DFT results

Task: estimate the optB88-vdW//r²SCAN+rVV10 result for the reaction [C8H17S]* + MoCl5 → Cl* + [C8H17S]MoCl4* at a full inhibitor layer of 1-octanethiol (bound by OctSH → C8H17S* + ½ H2; 6.1 per nm²), less one molecule per cell, on clean tungsten (110) surface (1.48 nm² periodic slab model) (remark: not checked against measurements).
Answer: energy change of reaction from isolated reactants to adsorbed products -3.26 eV

Task: estimate the transition-state theory on HSE06-D3(BJ)//r²SCAN+rVV10 result for the reaction Ru(tmm)(CO)3 → Ru(tmm)(CO)2* + CO (Ru(tmm)(CO)3 = tricarbonyl(trimethylenemethane)ruthenium) at a full inhibitor layer of butanethiol (bound by BuSH + NH2* → C4H9S* + NH3; 3.4 per nm²) on 2×1 reconstruction of Si(100) with one NH$_2$ and one H coadsorbed on each dimer and NH$_2$ at the same end of every dimer in a row (cell footprint 1.18 nm², gas pressure set to 10 Pa) (remark: not checked against measurements; a higher saddle may lie on the way; with estimated vibrations).
Answer: log10 of net reaction events per site per second at 150 °C, disregarding competing reactions -23.8, log10 of net reaction events per site per second at 250 °C, disregarding competing reactions -19.3 and log10 of net reaction events per site per second at 350 °C, disregarding competing reactions -16.1

Task: estimate the transition-state theory on optB88-vdW//r²SCAN+rVV10 result for the reaction O-[C3H9Si]* + Si(OH)(OtBu)3 → O-Si(OtBu)3* + [C3H9Si]OH (Si(OH)(OtBu)3 = tris(tert-butoxy)(hydroxy)silane) at a full inhibitor layer of (dimethylamino)trimethylsilane (bound by SiMe3(NMe2) + H* → SiC3H9* + C2H7N; 2.8 per nm²) on amorphous SiO$_2$ with 4.1 OH per 100 Å² of surface (cell footprint 1.45 nm², gas pressure set to 10 Pa) (remark: not checked against measurements; from a constrained structure, not a true saddle; one patch of a glass that a learned potential made; the final products' energy is unknown; the slab has a lower form; with estimated vibrations).
Answer: log10 of net reaction events per site per second at 150 °C, disregarding competing reactions -33.1, log10 of net reaction events per site per second at 250 °C, disregarding competing reactions -27.4 and log10 of net reaction events per site per second at 350 °C, disregarding competing reactions -23.5

Q: What does transition-state theory on HSE06-D3(BJ)//r²SCAN+rVV10 give for the reaction NH2* + APTES → C9H22NO3Si* + NH3 (APTES = (3-aminopropyl)triethoxysilane) on amorphous Si3N4 with 4.3 NH2 and 4.3 NH per nm² (1.16 nm² cell, gas at 10 Pa) (remark: r2SCAN+rVV10 missed its lab check on sticking probabilities; a higher saddle may lie on the way; crowded by its periodic images; its edge-sharing tetrahedra may be unusually reactive; one patch of a glass that a learned potential made; the slab has a lower form)?
A: The log10 of net reaction events per site per second at 150 °C, disregarding competing reactions is -7.7, the log10 of net reaction events per site per second at 250 °C, disregarding competing reactions is -6.9, the log10 of net reaction events per site per second at 350 °C, disregarding competing reactions is -6.5 and the log10 of net reaction events per site per second at 450 °C, disregarding competing reactions is -6.1.

Task: estimate the r²SCAN+rVV10 result for the reaction HfCp(OMe)3 → Hf(C5H5)(OMe)2* + OMe* (HfCp(OMe)3 = (cyclopentadienyl)trimethoxohafnium) at a full inhibitor layer of acetylacetone (enol) (bound by Hacac → C5H7O2* + ½ H2; 2.7 per nm²), less one molecule per cell, on clean copper (111) surface (1.48 nm² periodic slab model) (remark: the inhibitors move aside, over an unknown barrier).
Answer: transition-state Hf–O distance (reacting atoms) 3.38 Å and transition-state O–Cu distance (reacting atoms) 2.01 Å

Task: estimate the transition-state theory on ωB97M-V//r²SCAN+rVV10 result for MoO2Cl2 adsorbed on a full inhibitor layer of butanethiol (bound by BuSH + F* → C4H9S* + HF; 4.2 per nm²), less one molecule per cell, on amorphous HfO$_2$ with 6.7 × 10¹⁴ F atoms/cm² (cell footprint 1.19 nm², gas pressure set to 10 Pa) (remark: not checked against measurements; one patch of a glass that a learned potential made; the slab has a lower form; with estimated vibrations).
Answer: log10 of the fractional coverage of physisorbed or chemisorbed intact molecules in equilibrium with the gas at 400 °C, not counting reactions -6.4

Q: What does r²SCAN+rVV10 give for tricarbonyl(trimethylenemethane)ruthenium adsorbed on a full inhibitor layer of (dimethylamino)trimethylsilane (bound by SiMe3(NMe2) → SiC5H14N* + ½ H2; 1.9 per nm²) on bare Ru(0001) (1.57 nm² cell) (remark: it binds more strongly between the inhibitors)?
A: The nearest-neighbour distance from the molecule's O to inhibitor H is 2.40 Å and the elevation of the precursor's Ru above the highest non-hydrogen atom of the undisturbed layer is 2.3 Å.

Q: What does r²SCAN+rVV10 give for Mo(CO)6 adsorbed on a full inhibitor layer of thiophene (bound by thiophene → C4H3S* + ½ H2; 3.9 per nm²) on bare TiN(100) slab (1.78 nm² periodic slab model) (remark: its electronic state is in doubt)?
A: The shortest distance from the molecule's O to the surface's Ti is 2.55 Å, the elevation of the precursor's Mo above the highest non-hydrogen atom of the undisturbed layer is 1.0 Å and the q$_{Bader}$ of the adsorbed molecule is -0.09 e.